First-principles data

According to GGA-PBE, orthorhombic Sr2OI2 (Cmmm) (remark: without LO-TO splitting) has a top optical phonon of 337 cm-1.